Computed values

tetragonal KMg4PAs2 (space group P4/mmm); r2SCAN; formation energy: -0.79 eV/atom
orthorhombic W2Pt2AgAu intermetallic (space group Imma); MACE-MPA-0 (machine-learned potential); formation energy: -0.13 eV/atom
orthorhombic GaAl2B2P4N (space group Imm2); PET-MAD-S 1.6 (machine-learned potential); formation energy: -0.38 eV/atom
tetragonal SrCaIn2Al2Te8 (space group P422); r2SCAN; formation energy: -0.93 eV/atom
orthorhombic ruthenium palladium aluminum germanide Ru3Pd3Al5Ge (space group Cmm2); r2SCAN; formation energy: -0.79 eV/atom
tetragonal In4Ga2N3As3 (space group P-4m2); PET-MAD-S 1.6 (machine-learned potential); formation energy: -0.09 eV/atom
tetragonal Hf4Fe3Pt intermetallic (space group P4/mmm); LDA; formation energy: -0.58 eV/atom
tetragonal iron nickel zinc nitride Fe2NiZnN (space group P4/mmm); WC (remark: doubtful: it includes the strain energy of another functional's geometry); formation energy: -0.32 eV/atom